[PET-OMAD-S (machine-learned potential)] NbRh5 (No. 65): average volume per atom = 14.0 Å^3/atom